With r²SCAN with HSE06 band edges, we obtain for K_Ba in ordered Ba0.5Sr0.5O (R-3m, rhombohedral) a reorganization energy for electron capture by the q = 0 defect of 0.75 eV, a mean phonon energy ħω for electron capture at q = 0 of 36 meV, a S (Huang–Rhys, lower bound) for e⁻ capture at q = 0 of 20.8, a classical CC-diagram barrier to nonradiative electron trapping by a defect of charge 0 of 2.20 eV and a luminescence band maximum for radiative capture of an electron by the defect with charge 0 of 2.57 eV.
Calculations on V_N in C4H6AgN3 (I-42d, tetragonal) (8d site (0.02, 0.25, 0.12)) with r²SCAN+rVV10 with HSE06 band edges yield a Franck–Condon relaxation energy on hole trapping by the -1 charge state of 0.54 eV.